Computed values

Crystal; Case; Method; Remark; Result
Pca2_1 ZrO2 (100) slab in vacuum (3 cation layers); polar axis c, bare; one-shot HSE06 on r2SCAN+rVV10 orbitals and geometries; "not checked against measurements; it may have no barrier to the lower form; only metastable; the k-mesh can miss a band edge"; "bulk-based electron affinity of the surface with the higher vacuum level 3.00 eV; E_ea relative to the bulk conduction-band edge (face with the lower vacuum energy) 2.76 eV"
Pca2_1 HfO2 (100) slab in vacuum (4 cation layers); polar axis c, with 2 H2O taken up on each face per 25 Å² cell; r2SCAN+rVV10; "not checked against measurements; sensitive to the arrangement of H; the k-mesh can miss a band edge"; electron affinity measured from the bulk E_C to the mean of the two surface vacuum levels 1.25 eV